Simulation summary

Formula	Case	Functional	Rhodium–nitrogen distance for the bond that the reaction cleaves [Å]	Mayer bond index of the Rh-N bond that the reaction cleaves	Aluminum–carbon distance for the bond that the reaction cleaves [Å]	Mayer bond index of the Al-C bond that the reaction cleaves	Distance between the Rh and C atoms that become bonded in the reaction [Å]	Mayer bond order for the rhodium–carbon bond established in the course of the reaction
product complex of the gas-phase ligand exchange Rh(Me-amd)(CO)2 + Al(CH3)3 → Rh(CH3)(CO)2 + Al(Me-amd)(CH3)2	singlet; Me-amd: N,N'-dimethylacetamidinate	ωB97X-D3(BJ)	2.08	0.40	3.05	0.05	2.08	0.95